Computed values

Within r²SCAN+rVV10, rhombohedral Y<sub>6</sub>WO<sub>12</sub>(0001) [R-3] (atoms: as cut) is found to have a semilocal ionisation energy of 6.70 eV and a semilocal electron affinity of 3.24 eV.

Within r²SCAN+rVV10, trigonal FeGa<sub>2</sub>F<sub>9</sub>(01-12) [P-3c1] (remark: edges about 0.4 eV higher on a face of like energy) is found to have a semilocal ionisation energy of 10.63 eV and a semilocal electron affinity of 7.66 eV.

orthorhombic ordered Mg<sub>0.5</sub>Hg<sub>0.5</sub>F<sub>2</sub>(010) [Cmc2<sub>1</sub>] was studied in r²SCAN+rVV10, where its semilocal ionisation energy equals 8.32 eV and its semilocal electron affinity equals 5.81 eV.

orthorhombic Li<sub>2</sub>MgSiSe<sub>4</sub>(010) [Pmn2<sub>1</sub>] was studied in r²SCAN+rVV10, where its semilocal ionisation energy equals 5.91 eV and its semilocal electron affinity equals 2.90 eV.